{"formula": "reaction of SiHCl3 with CH3CH2OH to form SiHCl2OCH2CH3 and HCl in the gas phase", "xc": "ωB97X-D3(BJ)", "r(Si–Cl) of the reacting bond in the first reactant [Å]": 2.03, "Mayer bond order of the reacting Si-Cl bond in the first reactant": 1.22, "Hirshfeld stockholder charge of the first reactant's silicon atom [e]": 0.35, "bond distance d(H–O) (reactant 2, reacting bond) [Å]": 0.96, "Mayer bond order (MBO) of the reactive H–O bond in the second reactant": 0.98}
{"formula": "gas-phase oxidative addition Ru(Me-amd)2(CO) + SiH2Cl2 → Ru(Me-amd)2(SiH2Cl)Cl(CO)", "case": "Me-amd: N,N'-dimethylacetamidinate", "xc": "ωB97X-D3(BJ)", "remark": "a species has a lower, rearranged form; the bond is only partly broken in the product", "d(Si–Cl) of the broken bond in the product [Å]": 2.53, "residual Si···Cl Mayer bond order in the product after cleavage of that bond": 0.36, "length of the new ruthenium–silicon bond in the reaction product [Å]": 2.39, "Mayer bond order of the new Ru-Si bond in the product": 0.74, "length of the new ruthenium–chlorine bond in the reaction product [Å]": 2.42, "Mayer bond order of the new Ru-Cl bond in the product": 0.69}
{"formula": "exit-channel complex of the gas-phase SiCl2(CH2CH3)2 + Zn(C2H5)2 → SiCl(CH2CH3)3 + Zn(C2H5)Cl ligand exchange", "case": "S = 0", "xc": "ωB97X-D3(BJ)", "r_Si–Cl (bond cleaved in the reaction) [Å]": 3.94, "Si-Cl MBO (bond broken on reaction)": 0.00, "r_Zn–C (bond cleaved in the reaction) [Å]": 3.80, "Zn-C MBO (bond broken on reaction)": 0.00, "d(Si–C) for the bond formed by the reaction [Å]": 1.86, "MBO of the Si–C bond that forms in the reaction": 1.12}
{"formula": "transition structure for formation of CoHCl and SiH3SiH2Cl via gas-phase ligand exchange of CoCl2 with Si2H6", "case": "quartet pathway", "xc": "ωB97X-D3(BJ)", "incipient Si–Cl bond distance [Å]": 2.28, "Mayer bond order of the incipient Si···Cl bond": 0.72}
{"formula": "gas-phase reaction Ir(hfac)(CO) + SiH2Cl2 → Ir(SiH2Cl)(hfac)Cl(CO)", "case": "hfac: hexafluoroacetylacetonate", "xc": "ωB97X-D3(BJ)", "d(Si–Cl) of the broken bond in the product [Å]": 2.99, "residual Si···Cl Mayer bond order in the product after cleavage of that bond": 0.15, "length of the new iridium–silicon bond in the reaction product [Å]": 2.30, "Mayer bond order of the new Ir-Si bond in the product": 0.99, "length of the new iridium–chlorine bond in the reaction product [Å]": 2.30, "Mayer bond order of the new Ir-Cl bond in the product": 0.85}
{"formula": "reaction of SiHCl3 with CH3SH to form SiHCl2SCH3 and HCl in the gas phase", "xc": "ωB97X-D3(BJ)", "r(Si–Cl) of the reacting bond in the first reactant [Å]": 2.03, "Mayer bond order of the reacting Si-Cl bond in the first reactant": 1.22, "Hirshfeld stockholder charge of the first reactant's silicon atom [e]": 0.35, "bond distance d(H–S) (reactant 2, reacting bond) [Å]": 1.34, "Mayer bond order (MBO) of the reactive H–S bond in the second reactant": 0.98}